Computed values

| Formula | Symmetry | Case | Method | Remark | Result |
|---|---|---|---|---|---|
| anatase TiO2 | - | complex formed by substitutional aluminum on the titanium site and the hydrogen interstitial (Al_Ti–H_i), charge +1, spin 1/2, about Cs symmetry, nucleus: Al with 6 O at 1.84 to 1.98 Å, part of the defect, 1.92 Å from the atom with the most spin | PBEsol on HSE06 geometries | a lower, rearranged state exists; the isotropic part lacks core polarization | isotropic ²⁷Al HFCC -18.8 MHz; ²⁷Al dipolar hyperfine coupling b (A∥ = a_iso + 2b) 0.84 MHz |
| Zn/Hf co-substituted wurtzite AlN with cation-site fractions of 8.33% Zn and 8.33% Hf | - | Al40Zn4Hf4N48 SQS (one configuration), (0001) film strained biaxially by +1%, homogeneous +P to -P or reverse switching through the layered hexagonal structure | DFT-PBEsol | the same calculation in r2SCAN+rVV10 missed its lab check; real films switch at far lower fields | intrinsic coercive field from the maximum slope of the switching path, forward 24.1 MV/cm; intrinsic Ec from the steepest slope of the path (backward) 24.1 MV/cm |
| MgO | Fm-3m | Sc on Mg's site next to a vacancy of Mg, charge +1, spin 1, about C2v symmetry, nucleus: O with 6 Mg at 2.07 to 2.13 Å, 2.95 Å from the atom with the most spin, mean of 2 alike | PBEsol on HSE06 geometries | HSE06, which gave the structure, may spread the hole too far | ¹⁷O A_iso -0.67 MHz; anisotropic ¹⁷O hyperfine coupling constant b (A∥ = a + 2b) -3.35 MHz; CQ(¹⁷O) -0.78 MHz; ∫(ρ↑ − ρ↓) dV over the atom's Voronoi cell 0.043 electrons |
| In-Zn-O in the amorphous phase (In:Zn at. ratio 1:5) | - | Zn atom (bonded to 3 O at 1.89 to 1.92 Å), pristine, quenched model 3 | DFT-r2SCAN | such values missed their lab check; a learned potential made the glass | ⁶⁷Zn NQCC (C_Q) 53.2 MHz; ηQ 0.07 |
| reaction Ir(MeCp)(cod)* → Ir(cyclo[C(CH2)CHCHCHCH])(cod)* + H* on Ir(211) precovered with 1.1 (MeCp) per nm² | - | 1.82 nm² cell, cod: 1,5-cyclooctadiene | RPBE//rev-vdW-DF2 | an adsorbate's ring lies on the surface, and has nearly left its metal | activation barrier relative to the adsorbed reactant 0.69 eV |
| vacancy on an O site near the interface of SiO2 with polar-face 4H-SiC (structure model 3) | - | 0.6 Å into the amorphous SiO2 from interface 2, the C face, (000-1), of 4H-SiC against SiO2, at a site bonded to 1 C + 1 Si | DFT-HSE06 | one site in one model | total spin moment in charge state +2 0.00 μB; shortest C-Si internuclear distance across the vacancy with the defect in charge state +2 3.94 angstrom |
| amorphous In-Ga-Zn oxide (In:Ga:Zn = 5:1:6) | - | O atom (bonded to 1 In and 2 Ga; 3.71 Å from the defect) at interstitial H (charge +1; as a hydroxyl; nearest metals Zn at 2.4 Å, Zn at 2.4 Å, In at 2.6 Å, Ga at 2.7 Å and In at 2.9 Å) | DFT-r2SCAN | such values missed their lab check; a learned potential made the glass | ¹⁷O quadrupole coupling constant (C_Q) 4.40 MHz; ηQ 0.37 |
| 4H-SiC | P6_3mc, no. 186 | complex formed by substitutional boron on the carbon site and substitutional germanium on the silicon site (B_C–Ge_Si), 4H phase, S = 1/2 center at the Si h site and C k site, net charge 0 e, local symmetry close to C1 | DFT-HSE06 | - | combined contribution of all boron atoms to the net spin magnetisation 0.31 electrons; combined contribution of all carbon atoms to the net spin magnetisation 0.49 electrons; combined contribution of all germanium atoms to the net spin magnetisation 0.07 electrons; combined contribution of all silicon atoms to the net spin magnetisation 0.13 electrons |
| the gas-phase oxidative addition RhCl(PF3) + HBr → RhHBrCl(PF3) | - | - | PW6B95-D3(BJ)//ωB97X-D3(BJ) | the same calculation in ωB97M-V missed its lab check on transition metals' reaction enthalpies | ΔH_rxn at 298 K -136.4 kJ/mol |
| CuAl2 | I4/mcm, no. 140 | substitutional potassium on the copper site (K_Cu) | RPBE on r2SCAN geometries | not checked against measurements | K impurity formation energy, referenced to bulk K and bulk Cu 5.09 eV |
| In-Ga-O in the amorphous phase (In:Ga at. ratio 2:1) | - | O atom (bonded to 2 In and 1 Ga; 3.26 Å from the defect) at an O vacancy holding one H (charge -1; as H on metal; the missing O was bonded to 2 In and 2 Ga; nearest metals In at 1.9 Å, Ga at 1.9 Å, Ga at 2.1 Å, In at 2.6 Å and Ga at 3.5 Å) | LAK on r2SCAN geometries | such values missed their lab check; a learned potential made the glass; metals trap two of the electrons, and in HSE06 such forms are almost never as stable as charge +1 | ¹⁷O quadrupole coupling constant (C_Q) 5.17 MHz |
| Ga-Zn-O in the amorphous phase (Ga:Zn at. ratio 1:5) | - | O atom (bonded to 4 Zn; 3.09 Å from the defect) at an O vacancy holding one H (charge +1; as H on metal; the missing O was bonded to 1 Ga and 3 Zn; nearest metals Ga at 1.7 Å, Zn at 2.0 Å, Zn at 2.3 Å, Zn at 2.4 Å and Zn at 3.4 Å) | LAK on r2SCAN geometries | such values missed their lab check; a learned potential made the glass; the sign means little, as η is near 1 | ¹⁷O quadrupole coupling constant (C_Q) 1.33 MHz |
| reaction Al(CH3)3* → Al(CH3)2* + CH3* on Al-terminated Al3Ta(110) precovered with 8.6 CH3O per nm² | - | 1.4 nm² surface supercell | optB88-vdW//rev-vdW-DF2 | the same calculation in rev-vdW-DF2 missed its lab check on clean surfaces' barriers; the layer has a lower arrangement that the search missed; the saddle has no imaginary mode on a rigid slab; the surface itself rearranges; the layer rearranges into a higher form than its reference, and a lower one may exist; getting through the layer probably has a higher barrier | TS energy vs. gas-phase reactant 1.31 eV |
| aqueous [RuI(H2O)5]⁺ ion | - | S = 0 state in an octahedral environment | ωB97M-V/SMD//B3LYP-D4 with no outer waters | - | HOMO eigenvalue -8.013 eV; LUMO energy (may be a diffuse state) 0.391 eV; ΔG_solv (implicit solvent) -350.0 kJ/mol; electric dipole moment with respect to the center of mass 14.49 D |
| diffusion of the interstitial N along the coincidence interface of Si-terminated NiSi2(111) with Ti-terminated TiN(111) | - | 7:12 supercell match, relative rotation 10.9°, with the strain (-2.8% and -2.8%) applied to TiN | DFT-PBEsol | the same calculation in r2SCAN missed its lab check; an idealized interface | activation energy for migration along [-101] 1.45 eV; activation energy for migration along [1-21] 1.45 eV; minimum migration barrier over directions, relative to the bulk value 1.10 eV; migration barrier in the easiest direction minus the bulk's, plus the segregation energy -1.11 eV |
| cation-codoped polar orthorhombic HfO2 containing Ba (3.12% of cation sites) and Ta (6.25% of cation sites) | - | fully relaxed, single Hf29Ta2BaO64 SQS | DFT-PBEsol | not checked against measurements | BH 206 GPa; arithmetic mean of the Voigt and Reuss shear moduli 105 GPa |